DFT results

PET-OMat-S (machine-learned potential) predicts that PdCoRu₂Si₈ in R3m (P = 3 GPa) has a cell volume per atom of 15 Å³/atom.